Formula  System  Method  Remark  Nuclear quadrupole coupling constant C_Q of ¹⁷O [MHz]  Quadrupole asymmetry parameter η
underdense amorphous InGaZnO₄ of density 5.24 g/cm³  O atom (bonded to 1 In, 1 Ga and 1 Zn; 3.37 Å from the defect) at an O vacancy (charge 0; the missing O was bonded to 1 In and 3 Zn; nearest metals Zn at 1.8 Å, In at 1.9 Å, Zn at 2.3 Å and Zn at 2.7 Å)  DFT-r2SCAN  such values missed their lab check; a learned potential made the glass  5.41  0.29